Calculations on substitutional C at a lattice site 2.3 Å below the stepped Ru(10-15) surface (relaxed C position: off-site) with RPBE on rescaled rev-vdW-DF2 geometries (remark: the same calculation in rev-vdW-DF2 missed its lab check on pure metals) yield a substitution energy E_subst with CH4 gas minus 2 H2 as the C source and solid Ru as the Ru sink of 3.11 eV and an E_seg (vs. equivalent site 3.9 Å deep, negative when this site is preferred) of -1.27 eV.
With PBEsol ΔSCF on r2SCAN+rVV10 geometries, we obtain for a surface Hf atom (bonded to 4 O and 4 F; 2.7 Å below the adsorbate-free surface's top heavy atom; one of 3 alike) beside intact adsorbed aniline on surface-fluorinated (-111)-oriented monoclinic HfO2 (fluorine areal density 18.3 nm⁻²) (coverage 0.76 × 10¹⁴ cm⁻²) (remark: its lab check passed, but had no case like this; the surface is metastable, as it has a lower form; its calibration, in a metal, may not carry over; a bond of the surface opens; less sure for a transition metal in a compound) a BE(Hf 4f7/2) relative to E_vac of the surface prior to adsorption (single-line experimental calibration) of 24.11 eV.
With ωB97M-V//ωB97X-D3(BJ), we obtain for gaseous NbO(OH)2⁻ (anion of: dihydroxooxoniobium) a ground-state 2S + 1 value of 1.
Calculations on the reaction MoF2* → MoF* + F* on Mo(110) precovered with 10.7 C per nm² (1.12 nm² cell) with RPBE//rev-vdW-DF2 (remark: this method puts whole depositions too far uphill; the surface itself rearranges; the layer rearranges into a higher form than its reference, and a lower one may exist; the layer rearranges into a lower form than its reference; the layer has a lower arrangement that the search missed; may include a further rebuilding of the surface) yield a ΔrE for separately adsorbed species of 0.02 eV.
With r2SCAN meta-GGA, we obtain for a Ga atom (neighbours O at 1.83, 1.89 and 1.96 Å; H at 1.57 Å; nearest metal Ga at 3.00 Å; 1.57 Å from the defect) at an O vacancy holding two H (charge +2; as one H on metal and a hydroxyl; the missing O was bonded to 1 Ga and 2 Zn; nearest metals Ga at 1.8 Å, Zn at 2.5 Å, Zn at 2.8 Å, In at 3.1 Å and Ga at 3.7 Å) in amorphous InGaZnO4 of low density (4.75 g/cm³) (remark: not checked against measurements; a learned potential made the glass; without the cell's charged background, about 0.2 eV higher per unit of positive charge; with the core hole its sign may differ) an initial-state gallium 1s core-electron binding energy minus its mean value in the film without defects of 1.26 eV and a ΔEB(Ga 1s, initial state) with respect to the same site in the defect-free cell of 0.87 eV.
Calculations on the gas-phase protolysis Co(tmeda)Cl2 + HCOOH → Co(tmeda)(HCOO)Cl + HCl (tmeda: tetramethylethylenediamine) with ωB97X-D3(BJ) yield a Co-O bond length in the first product (bond formed by the reaction) of 1.95 Å, a MBO of the newly formed Co–O bond in product 1 of 0.65, a q_Hirshfeld(Co) in product 1 of 0.33 e, a d(H–Cl) of the new bond in the second product of 1.28 Å and a Mayer bond order of the new H-Cl bond in the second product of 0.99.
Calculations on BH3 adsorbed on α-cristobalite SiO2(101) with 2.4 OSiMe3 and 2.4 OH per nm² (coverage 0.61 per nm², intact) with r2SCAN+rVV10 (remark: distant slab atoms move, so it may depend on the cell's size; one of several forms of this termination; at best metastable, as a reacted form is lower in r2SCAN+rVV10) yield a closest bonding distance of adsorbate B to surface O of 1.68 Å and a largest B-H bond length change upon adsorption of 0.018 Å.
With DFT (PBEsol), we obtain for wz-GaN ((0001) film, biaxial in-plane strain of -2%) (remark: not checked against measurements) a static k value perpendicular to the c-axis at fixed strain of 9.58 and a static dielectric constant along c at fixed strain of 10.91.
With DFT (PBEsol), we obtain for the Σ5 (430)/(100)[001] asymmetric tilt grain boundary in diamond-cubic Si (remark: not checked against measurements) a work of separation into two free surfaces of 2.63 J/m².
With r2SCAN+rVV10, we obtain for a surface W atom (bonded to 10 W, and to N of the adsorbate; 0.1 Å above the adsorbate-free surface's top heavy atom) beside intact adsorbed pyridine on adsorbate-free W(110) (coverage 0.88 × 10¹⁴ cm⁻²) a minimum W–W bond length of 2.74 Å, a longest W–W bond length of 3.20 Å and an interatomic distance of the W-N bond (substrate to adsorbate) of 2.08 Å.
Calculations on one Kr atom in amorphous SiBCN containing 8 atomic percent hydrogen (modeled as Si28B24N54C8H10) (at the minimum-energy site of one simulation cell, centre 2.99 Å from the closest atom of the guest-free glass, closest contact Kr···H = 2.99 Å) with r2SCAN+rVV10 (remark: not checked against measurements; the glass is a bond-switching model) yield an incorporation energy relative to the isolated gas species (negative if bound) of -0.32 eV and a vibrational zero-point contribution to the solution energy E_sol of 0.01 eV.
Calculations on IrO2 [P4_2/mnm, No. 136] (rutile-type structure, in tension along [100], other stresses relaxed) with r2SCAN meta-GGA (remark: run without spin, though a magnetic state lies lower at the highest stress) yield a bond distance r_Ir–O (bond with the largest elongation, ε_tensile = 12.5%) of 1.994 Å, a bond distance r_Ir–O (bond with the largest elongation, ε_tensile = 15%) of 2.008 Å, a bond distance r_Ir–O (bond with the largest elongation, ε_tensile = 17.5%) of 2.024 Å, a bond distance r_Ir–O (bond with the largest elongation, ε_tensile = 20%) of 2.044 Å, a bond distance r_Ir–O (bond with the largest elongation, ε_tensile = 22.5%) of 2.068 Å and a bond distance r_Ir–O (bond with the largest elongation, ε_tensile = 25%) of 2.092 Å.
Calculations on an In atom (bonded to 5 O and 1 H; to 6 O without the defect; 2.25 Å from the defect) at an O vacancy holding one H (charge +1; as H on metal; the missing O was bonded to 3 In and 1 Ga; nearest metals In at 2.2 Å, In at 2.2 Å, In at 2.3 Å, Ga at 2.4 Å and In at 3.1 Å) in amorphous oxide with a metal composition of In:Ga:Zn = 4:1:1 with LAK on r2SCAN geometries (remark: such values missed their lab check, which had only other elements; a learned potential made the glass; the sign means little, as η is near 1) yield a ¹¹⁵In quadrupolar coupling constant C_Q of 128 MHz.
Calculations on the reaction Al(N(CH3)2)(CH3)2* → Al(N(CH3)2)(CH3)* + CH3* on Al-terminated Al3Ta(110) with rev-vdW-DF2 (remark: this method missed its lab check; an earlier saddle may be higher; no saddle was found on the path; the top lies below the separated reactants or products) yield an energy of the highest point on the proposed path relative to the adsorbed reactant of -0.04 eV and an E_max of the proposed path vs. gas-phase reactant of -1.99 eV.
Calculations on a surface N atom (bonded to 2 H and Si, and to Hf of the adsorbate; donating an H bond to N; level with the adsorbate-free surface's top heavy atom) beside intact adsorbed HfCl4 on β-Si3N4 (0001) facet functionalized with NH2 at 6.0/nm² and NH at 6.0/nm² (coverage 0.67 × 10¹⁴ cm⁻²) with r2SCAN on r2SCAN+rVV10 geometries yield a Bader charge on N in the ground state of -1.66 e and an atoms-in-molecules (AIM) charge on N with the core vacancy present and its charge counted of -1.47 e.
With HSE06 + transition-state theory with a kT/h prefactor, we obtain for oxygen vacancy (V_O) close to the interface between amorphous Al2O3 and amorphous InGaZn4O7 (0.7 Å into the amorphous Al2O3 from interface 1, total charge +2, reaction: H in the O vacancy + H on a nearby anion → the vacancy + H2) (remark: one path at one site in one model; the H2 is bound to the site; not checked against measurements) a decadic logarithm of the ZPVE-corrected rate constant of the reverse reaction in s⁻¹ at 125 °C of 4.7 and a decadic logarithm of the ZPVE-corrected rate constant of the reverse reaction in s⁻¹ at 400 °C of 8.3.
With HISS, we obtain for Cr_Zr in monoclinic ZrO2 [P2_1/c, No. 14] (total magnetic moment 2 μB for q = 0 and 3 μB for q = -1) (remark: the host also self-traps holes; such barriers missed their lab check, and real ones can be far lower) a ΔEb for hole capture, q = -1 (classical, from potential energy curves along the configuration coordinate) of 0.08 eV and a Marcus hole-capture barrier, q = -1 of 0.02 eV.
Calculations on the reaction H2* + Cl* → HCl* + H* on Ru/Si-terminated CsCl-type RuSi(110) with harmonic transition-state theory on RPBE//rev-vdW-DF2 yield a base-10 logarithm of the per-site forward rate constant in s⁻¹ at 200 °C and unit coverages of 5.7, a base-10 logarithm of the per-site forward rate constant in s⁻¹ at 300 °C and unit coverages of 6.8, a base-10 logarithm of the per-site forward rate constant in s⁻¹ at 400 °C and unit coverages of 7.7 and a base-10 logarithm of the per-site reverse rate constant in s⁻¹ at 300 °C and unit coverages of 10.6.
Calculations on WOCl2 adsorbed on Si-terminated t-WSi2(112) with optB88-vdW//rev-vdW-DF2 (remark: the same calculation in rev-vdW-DF2 missed its lab check; some starts fell apart, so it may be short-lived) yield an adsorption energy E_ads (negative = bound) of -3.97 eV and an E_f (vs. W(s), HCl(g), H2O(g), H2(g)) of -2.77 eV.
Calculations on CH3CH2CH2C* → CH3CH2CHC* + H* on Al/Rh-terminated RhAl(110) with RPBE//rev-vdW-DF2 (remark: not checked against measurements) yield a ΔrE for separately adsorbed species of 0.00 eV.
With r2SCAN+rVV10, we obtain for one Kr atom in AlN with an amorphous structure (at the migration bottleneck of one glass model, centred 1.99 Å from the nearest atom before gas insertion, tightest contact 2.35 Å from guest Kr to host Al) (remark: not checked against measurements; a learned potential made the glass; bonds of the glass change; a lower path may be missing) a bottleneck energy of the easiest permeation path through the glass, relative to the permeant in vacuum of 8.57 eV, a migration barrier from the lowest-energy site to the highest saddle point on the most favorable path through the glass of 4.26 eV and a zero-point vibrational energy correction to the permeation barrier height of 0.03 eV.
With RPBE, we obtain for Ti3B4 [Immm, No. 71] (remark: not checked against measurements) a squared Drude plasma frequency (ħω_p)² along a of 24.5 eV², a (ħω_p,b)² of 11.1 eV² and a squared Drude plasma frequency (ħω_p)² along c of 9.32 eV².
Calculations on an N atom (bonded to 2 C and Zr) of intact adsorbed Zr(NEtMe)4 on bare α-Al2O3 (0001) substrate (coverage 0.73 × 10¹⁴ cm⁻²) with HSE06 ΔSCF on r2SCAN+rVV10 geometries (remark: its lab check passed, but had no case like this) yield a BE(N 1s) relative to E_vac of the surface prior to adsorption (single-line experimental calibration) of 402.70 eV.
With ωB97X-D3(BJ), we obtain for gaseous GeOI⁺ (singlet, rearranged, cation of: iodooxogermanium) a harmonic vibrational wavenumber (mode 1 of 3, in increasing order) of 143 cm^-1, a harmonic vibrational wavenumber (mode 2 of 3, in increasing order) of 585 cm^-1 and a harmonic vibrational wavenumber (mode 3 of 3, in increasing order) of 745 cm^-1.